amorphous HfO2 between Pt(111) electrodes, Pt atom (bonded to 1 O at 2.02 Å and 9 Pt at 2.62 to 3.04 Å; bonded to the added O; 2.3 Å into the electrode from the electrode's outer plane) at interstitial O (2.9 Å into the electrode from the electrode's outer plane) in a stack / LAK ΔSCF on r²SCAN geometries (remark: atoms' shifts narrowly missed their lab check; one small model of the interface; the stack has a lower, rebuilt form; includes a wider rearrangement of the stack) / Pt 4f XPS peak shift on the binding-energy scale, measured from the mean position inside the defect-free electrode: 0.55 eV